BiLuO4 in P2/c, (001) surface, thickness t = 10.8 Å by HISS => calculated direct band gap 3.130 eV
Ag3NO3Se in R3c, Bi substitutional on Se, 1/4 substitution by DFT-LDA (remark: doubtful: it includes the strain energy of another functional's geometry) => ΔE_sub 1.02 eV